DFT results

revTPSS gives CaAu2Si2 (space group I4/mmm) an electronic density of states near the Fermi level (within about 0.2 eV) of 0.275 states/eV per atom.